Ga2CrAlO6 (R3)
functional: r²SCAN
magnetic moment per atom: 0.30 Bohr magnetons per atom

La, (0001) film, about 15 Å thick, with Ce for the outermost La
functional: GGA-PBEsol
magnetic moment per atom: 0.34 Bohr magnetons per atom

InCrO3 (Pnma), (100) surface, 10.7 Å film
functional: r2SCAN+rVV10
remark: not the ground state
magnetic moment per atom: 0.60 Bohr magnetons per atom

ZrMnGe (I4/mmm, #139)
functional: GGA-PBEsol
magnetic moment per atom: 0.57 Bohr magnetons per atom

MnPt₂Cu₆ (C2/m, #12)
functional: HSE
remark: not the ground state
magnetic moment per atom: 0.50 Bohr magnetons per atom

ScInMnSe₃ (Cmcm, #63)
functional: HISS
remark: not the ground state
magnetic moment per atom: 0.83 Bohr magnetons per atom

V₃Mo₂Pd (101) (P4/mmm, #123), slab thickness = 8.7 Å
functional: GGA-PBEsol
magnetic moment per atom: 0.18 Bohr magnetons per atom

Sr₃Co₂O₄Cl₂ (101) (I4/mmm, #139), slab thickness = 7.6 Å
functional: LDA
magnetic moment per atom: 0.42 Bohr magnetons per atom

Hf₂CrN₃ (001) (Immm, #71), slab thickness = 4.6 Å
functional: HSE
magnetic moment per atom: 0.63 Bohr magnetons per atom

FeIrCo₄ (Pmmm, #47)
functional: GGA-PBEsol
remark: not the ground state
magnetic moment per atom: 1.33 Bohr magnetons per atom

Sc₆ReO₁₂ (R3̄, #148)
functional: r²SCAN
magnetic moment per atom: 0.05 Bohr magnetons per atom

PbFCl-type NdSF (001), slab thickness = 6.8 Å
functional: MS0
magnetic moment per atom: 1.00 Bohr magnetons per atom